Ge(100)-(2×1), with one OH and one H on each dimer, and every OH on the same side of the row, surface O atom (bonded to Ge, and to Zr of the adsorbate; level with the adsorbate-free surface's top heavy atom) beside the adsorbed product of the step O-H* + ZrCp(NMe2)3 → O-Zr(C5H5)(NMe2)2* + HNMe2, coverage 0.78 per nm²
functional: r2SCAN+rVV10
remark: the product may have lower forms
bond length d(O-Ge): 1.76 Å
O(surface)-Zr(adsorbate) bond distance: 1.96 Å